Calculated properties

Calculations on diffusion of the interstitial O along the Σ5 (310)[001] symmetric tilt grain boundary in L12 Al3Sc with DFT (r2SCAN) (remark: not checked against measurements) yield a defect segregation energy, E_seg, from the Al3Sc bulk to the boundary (negative for attraction) of -0.93 eV. With RPBE, we obtain for diffusion of the Al self-interstitial along the coincidence interface of Al3Sc(111) with Ta-terminated WC-type TaN(0001) (matched at 1:4 surface cells, rotated by 0°, TaN strained by -1.6% and -1.6%) (remark: the same calculation in r2SCAN missed its lab check; an idealized interface) a defect segregation energy, E_seg, from the Al3Sc bulk to the boundary (negative for attraction) of -0.94 eV.